compound & space group & functional & J_s [T] & spin polarization at the Fermi level [%] \\
\hline
Fe5Rh6Pt & Cmmm & DFT-r2SCAN & 1.63 & -48 \\
Fe5B3 & I4/mcm & DFT-r2SCAN & 1.88 & -21 \\